formula  method  remark  Cl-Si bond length in the transition state (breaking bond) [Å]  magnitude of the imaginary frequency at the transition state in the rigid-slab approximation [cm^-1]  net atomic Bader charges summed over the adsorbate in the transition state [e]  ZPE difference between transition state and initial state [eV]
breakup of surface-bound SiCl$_2$I$_2$ into surface-bound SiClI$_2$ and Cl fragments on (021)-oriented, Si-terminated C49 TiSi$_2$ (crystal axes chosen so that a < c < b)  rev-vdW-DF2  a lower path, on which other bonds change too, may exist  2.29  68  -0.36  -0.01